First-principles data

formula & space group & case & experimental value & method & remark & lattice constant a [Å] & lattice constant c [Å] \\
\hline
GaN (wurtzite), Zn content 8.33% and Ta content 4.17% of cation sites & - & relaxed lattice parameters and positions (zero stress), one Ga$_{42}$Zn$_4$Ta$_2$N$_{48}$ SQS, no configurational averaging & - & r²SCAN+rVV10 & not checked against measurements & 3.195 & 5.192 \\
α-Ga$_2$O$_3$ & R$\bar{3}$c & - & a = 4.98, c = 13.43 Å (α) & r²SCAN & - & 4.996 & 13.465 \\